Calculations on GeSiN₂O in Cc (-3% biaxial strain in the (001) plane) with PBE0@PBE yield a calculated smallest direct gap of 6.381 eV.
With PBE+D3(BJ), we obtain for W₂SSe₃ in P3m1 (-0.5% uniaxial strain along [1-100]) a calculated smallest direct gap of 1.346 eV.